{"compound": "the reaction NH3* → NH2* + H* on Ru(0001) precovered with 2.0 CH2CHCHCH2 per nm²", "system": "1.02 nm² cell", "method": "r2SCAN+rVV10//rev-vdW-DF2", "remark": "the same calculation in rev-vdW-DF2 missed its lab check on clean surfaces' barriers", "forward barrier E_a,fwd, referenced to the adsorbed reactant [eV]": 1.07, "reverse activation barrier from the separately adsorbed products [eV]": 1.52, "E_TS(covered) − E_TS(clean), both relative to the gas phase [eV]": 0.29}
{"compound": "reaction MoH2Cp2* → MoH2(cyclo[CCHCHCHCH])(Cp)* + H* on Mo(110) precovered with 11.4 O per nm²", "system": "supercell area of 1.75 nm²", "method": "optB88-vdW//rev-vdW-DF2", "remark": "the same calculation in rev-vdW-DF2 missed its lab check on clean surfaces' barriers; the layer has a lower arrangement that the search missed; the barrier may be far too high, as the path may not begin at the reactant's lowest pose; the layer rearranges into a higher form than its reference, and a lower one may exist", "forward barrier E_a,fwd, referenced to the adsorbed reactant [eV]": 1.15, "apparent activation energy relative to the gas-phase reactant [eV]": -0.67}